DFT results

Within HSE, N incorporated on the O sublattice in m-hafnium(IV) oxide (4-fold Hf-coordinated O site, mean distance 2.20 Å, total magnetic moment 1 μB for q = 0 and 0 μB for q = -1, metastable configuration for q = 0) (remark: one charge is never the lowest (negative U)) is found to have a transition level above valence band (0/-1) of 1.46 eV and a transition level below conduction band (0/-1) of 4.26 eV.

an intermediate of the gas-phase ligand exchange Al(C2H5)3 + BH3 → AlH(C2H5)2 + BH2CH2CH3 (singlet, with both the old and the new bonds) was studied in PBE0-D3(BJ)//ωB97X-D3(BJ) (remark: not checked against measurements), where its enthalpy at 298 K relative to the separated reactants equals -163.7 kJ/mol.

Within r2SCAN on r2SCAN+rVV10 geometries, a Si atom (bonded to H and Cl, and to 2 Ni of the surface) of intact adsorbed SiH3Cl on clean NiAl(110) slab (areal coverage of 1.08 per square nanometer) (remark: partly dissociated, with a bond stretched by over 18%; at best metastable, as a reacted form is lower) is found to have a Bader charge of Si (ground state) of 1.91 e, a Bader charge of Si (with the core hole, counting its charge) of 0.78 e and an adsorbate's gain of Bader electrons with the core hole (which overstates the charge transfer) of 1.59.

Tricarbonyl(trimethylenemethane)ruthenium adsorbed on a full inhibitor layer of pyridine (bound by pyridine → C5H4N* + H*; 3.8 per nm²), less one molecule per cell, on bare TiSi₂(001) in the C54 phase (A = 1.57 nm², P = 10 Pa) was studied in transition-state theory on r2SCAN+rVV10 (remark: not checked against measurements; the slab has a lower form; with estimated vibrations), where its log10 of the equilibrium fractional coverage by the intact molecule, ignoring reactions (250 °C) equals -8.1.

N on O's site in amorphous InGaZnO4 of low density (5.24 g/cm³) (at an O site originally bonded to Ga at 1.80 Å, Ga at 1.87 Å, Zn at 1.95 Å) was studied in r²SCAN (remark: a learned potential made the glass; not checked against measurements, and a related check on crystals missed; one site in one model), where its reaction energy of filling the O vacancy (negative if favourable) (from ½N2, charge 0 when empty and -1 when filled, Fermi level at the conduction band minimum) equals 0.75 eV and its reaction energy of filling the O vacancy (negative if favourable) (from ½N2, charge +2 when empty and -1 when filled, Fermi level at the conduction band minimum) equals 1.08 eV.

Within rev-vdW-DF2, antimony replacing one host atom in the outermost plane of the rhodium (111) surface is found to have a height of Sb above the clean surface's top atoms of 0.33 Å, a displacement of Sb from the lattice site of 0.33 Å, a distance from Sb to the nearest Rh of 2.75 Å, a Bader charge of Sb of 0.47 e and a largest displacement of a host atom of 0.04 Å.

Within HSE06 (relaxed in HSE06), F on O's site in amorphous In-Ga-Zn oxide (In:Ga:Zn = 2:2:1) (mean over sites, Fermi level at the conduction band minimum, against ½F2 and ½O2) (remark: a learned potential made the glass; not checked against measurements; some sites trap no further electrons) is found to have a formation energy (charge +1) of -0.93 eV.

The reaction B-O + NH3 → B-NH2 + H-O of one molecule with one B-O bond in borosilicate glass (BSG) with 4 B atoms per 15 Si atoms (Si₃₀B₈O₇₂ cell) (for one 1.37 Å B–O bond selected for low product energy, attacked B coordinated by 3 O, leaving O by 2 B, B–O–B angle 130°) was studied in rev-vdW-DF2 on r2SCAN+rVV10 geometries (remark: not checked against measurements; the glass is a bond-switching model), where its energy of the molecule beside the bond before it reacts (relative to the free gas and the empty glass) equals -1.02 eV.

Within r2SCAN-D4//ωB97X-D3(BJ), the gas-phase silylation SiH(N(CH3)2)3 + SiH4 → CH3N(CH3)SiH(SiH3)N(CH3)CH3 + HN(CH3)2 (remark: not checked against measurements) is found to have an activation enthalpy at 298 K (from separated reactants, singlet path) of 174.0 kJ/mol.

Within LC-ωPBE-D3(BJ)/SMD//B3LYP-D4, the aqueous cleavage of the Al-Sb bond of Al(OH)2(H2O)-SbH2 (a cluster model of AlSb) by HCl (3 further explicit waters, etchant at 1 mol/L, its parts already together, a path on which the metal first binds the new group) (remark: this method missed its lab check; includes the metal's uptake of water; the metal may hold too few waters) is found to have a Gibbs energy of the product complex relative to the separated reactants (25 °C) of -87.2 kJ/mol.

Within r²SCAN, the N dopant at the O site of amorphous Ga-Zn-O with cation ratio Ga:Zn = 1:5 (on a fourfold-coordinated O site with Zn neighbors at 1.85, 1.94, 2.02 and 2.44 Å in the defect-free host) (remark: a learned potential made the glass; not checked against measurements, and a related check on crystals missed; a single hole may be bound too weakly; one site in one model; includes a lasting rearrangement of the glass) is found to have an effective correlation energy U of 0.26 eV.

Cu incorporated on the Si sublattice in sinoite (disilicon dinitride oxide) (charge -1, spin 1, about C1 symmetry, nucleus: Si with 1 O at 1.63 Å and 3 N at 1.69 to 1.74 Å, 3.14 Å from the atom with the most spin) was studied in DD-PBE0 on HSE06 geometries, where its net spin on the atom (in its Voronoi cell) equals 0.004 electrons.

Within scalar-relativistic r2SCAN, an isolated pair of neutral Co and Ag atoms (lowest electronic state found, head-on collision, by centre-of-mass energy) (remark: not checked against measurements; r2SCAN's free Co atom has a configuration that isn't the lowest in CCSD(T)) is found to have a distance of closest approach (at 1 eV) of 1.852 Å, a distance of closest approach (at 3 eV) of 1.747 Å, a distance of closest approach (at 10 eV) of 1.558 Å, a distance of closest approach (at 30 eV) of 1.329 Å and a distance of closest approach (at 100 eV) of 1.061 Å.

Within transition-state theory on rev-vdW-DF2//r2SCAN+rVV10, the reaction [C6H5N]H* + Ru(EtCp)2 → [C6H5N]Ru(EtCp)* + EtCpH (Ru(EtCp)2 = bis(ethylcyclopentadienyl)ruthenium) at a full inhibitor layer of aniline (bound by aniline → C6H6N* + ½ H2; 2.0 per nm²), less one molecule per cell, on clean cobalt (0001) surface (A = 1.47 nm², P = 10 Pa) (remark: not checked against measurements; with estimated vibrations) is found to have a log10 of the rate constant of the reaction from the adsorbed state in s⁻¹ (250 °C) of -7.1.

An O atom (bonded to 3 In; 3.70 Å from the defect) at an O vacancy holding one H (charge +1; as H on metal; the missing O was bonded to 1 In and 2 Ga; nearest metals Ga at 2.1 Å, Ga at 2.4 Å, In at 2.7 Å, Zn at 3.2 Å and Zn at 3.2 Å) in amorphous phase of In-Ga-Zn-O with 2:1:2 cation stoichiometry was studied in r²SCAN (remark: not checked against measurements; a learned potential made the glass; without the cell's charged background, about 0.2 eV higher per unit of positive charge; with the core hole its sign may differ), where its initial-state O 1s binding-energy shift (relative to its element's mean in the defect-free film) equals -0.32 eV and its initial-state O 1s binding-energy shift (relative to the same atom without the defect) equals 0.37 eV.

Within ωB97M-V//ωB97X-D3(BJ), gaseous NiF⁻ (triplet, anion of: nickel monofluoride) (remark: the singlet is spin-contaminated, so the true gap is probably about twice this; a ground state's spin is unsure; an electronic state is unsure) is found to have an electronic energy of the singlet relative to the triplet of 0.30 eV.

the formation of Mo(PF₃)₃* and PF₃* from Mo(PF₃)₄* on (101̄1)-oriented hexagonal MoSi₂ with a terminating Si layer was studied in harmonic transition-state theory on rev-vdW-DF2 (remark: this method missed its lab check on barriers), where its log10 of the forward rate constant in s⁻¹ (200 °C) equals 7.0, its log10 of the forward rate constant in s⁻¹ (300 °C) equals 8.0, its log10 of the forward rate constant in s⁻¹ (400 °C) equals 8.7 and its log10 of the backward rate constant in s⁻¹ (300 °C, per site at unit coverages) equals -5.9.

gaseous WCpH (name: (cyclopentadienyl)hydridotungsten) was studied in B2GP-PLYP-D3(BJ)//ωB97X-D3(BJ) (remark: not checked against measurements; spin-contaminated), where its vertical electron affinity equals 0.78 eV.

F on O's site next to a vacancy of Sn in rutile SnO2 [P42/mnm] (charge -2, spin 1/2, about C1 symmetry, nucleus: O with 2 Sn at 2.07 to 2.10 Å, with the most spin) was studied in r2SCAN on HSE06 geometries (remark: in a test radical the isotropic part was over 25% off the all-electron value), where its isotropic ¹⁷O hyperfine coupling a equals -101 MHz and its axial ¹⁷O hyperfine coupling b (A∥ = a + 2b) equals -126 MHz.

Within r2SCAN+rVV10, initially clean Pd(110) after adsorption of 2.3 Cl atoms per nm² (periodic surface cell, 0.86 nm² in area) (remark: its electronic state is in doubt; r2SCAN+rVV10's magnetism here may be an artefact) is found to have a mean Bader charge before the modification (surface Pd bonded to 1 Cl of the added atoms) of -0.02 e, a mean Bader charge after the modification (surface Pd bonded to 1 Cl of the added atoms) of 0.12 e, a mean length of the intact back bonds to Pd before the modification (surface Pd bonded to 1 Cl of the added atoms) of 2.707 Å and a mean length of the intact back bonds to Pd after the modification (surface Pd bonded to 1 Cl of the added atoms) of 2.741 Å.

the elementary step cyclo[CH₂CH₂CH₂CH₂CH₂CH]* → cyclo[CH₂CH₂CH₂CH₂CHCH]* + H* on the Ir(111) surface was studied in harmonic transition-state theory on RPBE//rev-vdW-DF2, where its log10 of the forward rate constant in s⁻¹ (200 °C) equals 8.4, its log10 of the forward rate constant in s⁻¹ (300 °C) equals 9.3, its log10 of the forward rate constant in s⁻¹ (400 °C) equals 9.9 and its log10 of the backward rate constant in s⁻¹ (300 °C, per site at unit coverages) equals 7.9.

IrCl₃ + Si₂H₆ → Ir(SiH₃)Cl₂ + SiH₃Cl (silylation, gas phase) was studied in transition-state theory with Eckart tunneling on r2SCAN-D4//ωB97X-D3(BJ) (remark: not checked against measurements; overstated, as the saddle lies below the reactants; strong spin-orbit coupling is left out), where its log10 of the rate constant in cm³ molecule⁻¹ s⁻¹ (100 °C, high-pressure limit) equals -9.5, its log10 of the rate constant in cm³ molecule⁻¹ s⁻¹ (200 °C, high-pressure limit) equals -9.6, its log10 of the rate constant in cm³ molecule⁻¹ s⁻¹ (300 °C, high-pressure limit) equals -10.0 and its log10 of the rate constant in cm³ molecule⁻¹ s⁻¹ (400 °C, high-pressure limit) equals -10.6.

Within harmonic transition-state theory on RPBE//rev-vdW-DF2, the reaction Al(CH3CH(CH2)CH3)3I* + Cu* → Al(CH3CH(CH2)CH3)2I* + Cu(CH3CH(CH2)CH3)* on Al-terminated θ-CuAl2(001) (remark: the surface itself rearranges; the saddle is only one stage's, and another may be higher; DFT didn't follow the whole path; the saddle is mainly another motion than the bond's breaking) is found to have a log10 of the forward rate constant in s⁻¹ (200 °C, per site at unit coverages) of 8.7, a log10 of the forward rate constant in s⁻¹ (300 °C, per site at unit coverages) of 9.4 and a log10 of the forward rate constant in s⁻¹ (400 °C, per site at unit coverages) of 10.0.

The etch step Cl2(g) → Cl (held as an anion, near the surface but with no covalent bond to it) + Cl (on the site's own Si and its neighbour Ge), with the surface's Si-Ge parted (the first reaction of Cl2 near the Si-Ge back bond of (*Ge)(*GeCl)(*Si)SiCl) on Si₀.₅Ge₀.₅(100)-(2×1) with one Cl per dimer atom (periodic surface cell, 1.22 nm² in area) was studied in r2SCAN+rVV10 (remark: not checked against measurements; one random arrangement of the alloy), where its adsorption energy before reaction (negative if bound) equals -0.21 eV and its reaction energy (from the separated reactants to the product) equals -0.30 eV.

Si on In's site at the P core of the 30° Shockley partial in InP [F-43m] (Burgers vector 1/6⟨112⟩, line along ⟨110⟩, glide plane (111), core structure: glide set, with its core atoms paired along the line, one defect per 16.7 Å of line) was studied in r²SCAN (remark: this method missed its lab check in Si; includes the potential of a charged line, which depends on the cell), where its binding energy to the dislocation (positive if they attract, Fermi level 0.49 eV above the valence band) equals 0.23 eV and its binding energy to the dislocation (positive if they attract, Fermi level 0.99 eV above the valence band) equals 0.72 eV.

Within HSE, Mg substituting for B in free-standing single-layer h-BN (remark: depends on the cell's size; not checked against measurements) is found to have a formation energy when neutral (from hcp Mg and α-B) of 6.17 eV.

Within r2SCAN-D4//ωB97X-D3(BJ), the product complex of the gas-phase ligand exchange HfF4 + Al(CH3)3 → Hf(CH3)F3 + Al(CH3)2F (singlet) (remark: not checked against measurements) is found to have an enthalpy at 298 K relative to the separated reactants of -139.7 kJ/mol.

Within r2SCAN+rVV10, W(CO)₆ adsorbate on a fluorinated α-Al₂O₃(0001) slab, 15.3 bridging F atoms/nm² (undissociated, 0.73 molecules/nm²) (remark: not checked against measurements) is found to have an adsorption energy (negative if bound) of -0.40 eV.

A surface N atom (bonded to H and Si, and to Hf of the adsorbate; accepting an H bond from N; 0.1 Å above the adsorbate-free surface's top heavy atom) beside the adsorbed product of the step N-Hf(NMe2)3* + NH3 → N-Hf(NH2)(NMe2)2* + HNMe2 (earlier: Hf(NMe2)4 binds at N-H and loses NMe2 as HNMe2) on (0001)-oriented β-Si₃N₄ with surface concentrations of 6.0 × 10¹⁴ NH₂/cm² and 6.0 × 10¹⁴ NH/cm² (areal coverage of 0.67 per square nanometer) was studied in r2SCAN on r2SCAN+rVV10 geometries (remark: the product may have lower forms), where its Bader charge of N (ground state) equals -1.81 e and its Bader charge of N (with the core hole, counting its charge) equals -1.48 e.

Within scalar-relativistic MP2, an isolated pair of neutral F and Zr atoms (lowest electronic state found, relative to the separate atoms) (remark: not checked against measurements) is found to have an interaction energy (0.3 Å apart) of 2853.6 eV, an interaction energy (0.35 Å apart) of 1939.6 eV, an interaction energy (0.4 Å apart) of 1368.0 eV, an interaction energy (0.45 Å apart) of 997.1 eV, an interaction energy (0.5 Å apart) of 744.6 eV and an interaction energy (0.6 Å apart) of 424.2 eV.

Within HSE06 on r2SCAN+rVV10 geometries, the polar Pca2₁ phase of Hf₀.₅Zr₀.₅O₂ with 6.25 cat.% Ti (+2% biaxially strained (111) film, disorder represented by a single Hf₁₅Zr₁₅Ti₂O₆₄ SQS, concerted polarization flip via Pbcm as the oxygens pass between cations from one side of their plane to the other) (remark: not checked against measurements) is found to have a switching barrier of 191.8 meV per formula unit.

Within rev-vdW-DF2, a 6-atom Au cluster on α-cristobalite SiO2(101) with 4.9 F per nm² (unreacted with the surface) (remark: the same calculation in r2SCAN+rVV10 missed its lab check; the flat form isn't level) is found to have an energy of the heaped or upright form less the flat-lying form of 0.04 eV.